formula & case & theory & remark & (0/-1) charge transition level above the VBM of GaN [eV] \\
\hline
an N vacancy near the interface of Si3N4 on the polar faces of GaN & 1.4 Å into the GaN from interface 1, the Ga face, (0001), of GaN against Si3N4 & TASK & one site in one model; a lower state of another sort isn't counted; the same calculation in HSE06 missed its lab check & 2.79 \\